DFT results

| Formula | Space group | System | Functional | Result |
|---|---|---|---|---|
| La2Rh3Ge | R-3m | In on the Ge site (InGe), 1-in-4 replacement | HSE06 | N(E) within ~0.4 eV of EF 0.390 states/eV per atom |
| BaScIrO6 | P312 | neutral Ba interstitial (Ba(i)), supercell size: 27 atoms | r²SCAN | N(E) within ~0.4 eV of EF 0.293 states/eV per atom; spin polarization near the Fermi level 97.81 %; total magnetic moment per cell 8 μ_B; maximum site-projected spin moment 1.197 μ_B |
| La2Rh3AuSb4 | P-4m2 | neutral Rh-on-Sb antisite (site 3 of 3), 30-atom cell | HSE06 | N(E) within ~0.4 eV of EF 0.433 states/eV per atom |
| SrMgIrGe2 | I-4m2 | - | HSE06 | N(E) within ~0.4 eV of EF 0.460 states/eV per atom |
| GeSi3C3Sn | P1 | neutral C vacancy (site 1 of 6), 32-atom cell | PBEsol | N(E) within ~0.4 eV of EF 0.179 states/eV per atom |
| Pt2CuAl | Pmmm | neutral Al vacancy, 32-atom cell | HSE03 | N(E) within ~0.4 eV of EF 0.247 states/eV per atom |
| V-phase Sc2AlSi2 | - | Tl on the Al site (TlAl), 1-in-6 replacement | LDA+SOC | N(E) within ~0.4 eV of EF 0.380 states/eV per atom |
| Ni3Sn4 | R-3m | neutral antisite Ni on the Sn sublattice (NiSn) (6-fold site), supercell size: 28 atoms | HSE06 | N(E) within ~0.4 eV of EF 0.369 states/eV per atom |
| CsPd2F5 | C2/c | neutral vacant F site (VF) (site 2 of 2), supercell size: 32 atoms | rev-vdW-DF2 | N(E) within ~0.4 eV of EF 0.397 states/eV per atom |
| 1T-hafnium ditelluride | - | - | r2SCAN-L | N(E) within ~0.4 eV of EF 0.215 states/eV per atom |
| Ti4MoCu3 | P4/mmm | Nb substituting for Mo, 1 in 4 | SOGGA11 | N(E) within ~0.4 eV of EF 1.174 states/eV per atom; spin polarization near the Fermi level 3.30 %; total magnetic moment per cell 6.486 μ_B; maximum site-projected spin moment 0.503 μ_B |
| V3Pd4 | Cmmm | Zn substituting for Pd (15-fold site), 1 in 16 | r2SCAN+SOC | N(E) within ~0.4 eV of EF 0.804 states/eV per atom |